Task: estimate the DFT (PBEsol) result for YNbO4 [P2/c, #13].
Answer: transverse wave speed cT in a polycrystalline solid 3.505 km/s and θD from elastic constants 509.5 K

Task: estimate the HSE06 hybrid DFT result for CaCu4As2 [R-3m, #166] ([0001], [1-100] shear strain component = +2.25%).
Answer: calculated bandgap energy 0.0 eV

Task: estimate the r2SCAN meta-GGA result for Rb2InBiI6 [R-3, #148].
Answer: lowest q = 0 optical phonon frequency ν_opt (minus sign if imaginary) 21.66 1/cm

Q: What does r2SCAN meta-GGA give for Mo2SSe2Te [P3m1, #156] (constrained to the Hf2SSe2Te lattice)?
A: The calculated bandgap energy is 0.0 eV.